Simulation summary

| compound | space group | case | theory | result |
|---|---|---|---|---|
| K2(NO2)(NO3) | C2 | no spin | r²SCAN | volume 16.3 A^3/atom |
| BaNiAs2O7 | P-1 | - | r2SCAN+U | ΔEf -1.90 eV atom⁻¹ |